{"formula": "rhombohedral Al3Ga4P2As5", "sg": "R3m", "xc": "PET-OMAD-S (machine-learned potential)", "lowest optical phonon frequency at Γ (imaginary shown as negative) [cm^-1]": 36.41}